Simulation summary

Q: What does WC give for Li4PoTe (P4/mmm, tetragonal) (remark: doubtful: it includes the strain energy of another functional's geometry)?
A: The ΔE_mix vs. Fm-3m Li2Po and Fm-3m Li2Te is 2.088 meV/atom.